crystal; symmetry; method; total magnetic moment per atom [μB/atom]
W₂₅Re₃GeAs; P4mm; r2SCAN; 0.00
yttrium(III) telluride; C2/m; r2SCAN+D4; 0.00
Ni5Mn2O8; Immm; r2SCAN+U; 0.40
HfNbO₃N; P2₁; r2SCAN; 0.00
Ba₂ThAs₂Se; R3̄m; r2SCAN+rVV10; 0.00
ZrCuSi₂; P4/nmm; r2SCAN; 0.00
LiCa₃AlAs₂S₂; P2₁/c; r2SCAN+rVV10; 0.00
Ba2AgGaO4; P4/mmm; r2SCAN; 0.00